Simulation summary

Crystal & Symmetry & Case & Theory & Remark & Result \\
\hline
TiMn2Se6 (titanium manganese selenide) & P-3m1 & pressurized to 3 GPa & rev-vdW-DF2 & - & density of states within about 0.2 eV of the Fermi level 0.510 states/eV per atom; spin polarisation near the Fermi level -32.12 %; largest spin moment on one atom 2.683 μB \\
intermetallic ScAu6Zn & P4/mmm & same cell size and shape as TiAu6Zn & vdW-DF-C09 & - & density of states within about 0.2 eV of the Fermi level 0.535 states/eV per atom \\
Hf2TaS5Te & Cm & - & LDA & - & density of states within about 0.2 eV of the Fermi level 0.345 states/eV per atom \\
Pr2ZnSi (praseodymium zinc silicide) & P4/mmm & - & PBEsol & doubtful & density of states within about 0.2 eV of the Fermi level 3.796 states/eV per atom \\
intermetallic Nb8Mo & I4/mmm & - & LDA & - & density of states within about 0.2 eV of the Fermi level 1.315 states/eV per atom \\
NiSbSn & R-3m & - & rMS-RPBEl & - & density of states within about 0.2 eV of the Fermi level 0.510 states/eV per atom \\
intermetallic IrAl2 & Fm-3m & +1% [111] uniaxial strain & LDA & - & density of states within about 0.2 eV of the Fermi level 0.408 states/eV per atom; mean Fermi velocity 8.610 10⁵ m/s; energy relative to the unstrained cell 0.680 meV/atom; uniaxial stress, positive in tension 1.349 GPa \\
intermetallic NbNiMo4 & Cmmm & same cell size and shape as NbWMo4 & PBEsol & - & density of states within about 0.2 eV of the Fermi level 1.246 states/eV per atom; shear modulus (Hill average) 62.06 GPa; Young's modulus (Hill average) 168.1 GPa; Poisson's ratio (Hill average) 0.355; longitudinal speed of sound in a polycrystal 5.401 km/s; transverse speed of sound in a polycrystal 2.564 km/s \\